Calculated properties

Formula & Symmetry & Method & Density [g/cm3] & E$_{compound}$ − E$_{competing}$ phases [meV/atom] \\
\hline
Ta$_{2}$MoO$_{7}$ & P4/mmm & r2SCAN+U+rVV10 & 7.41 & 224 \\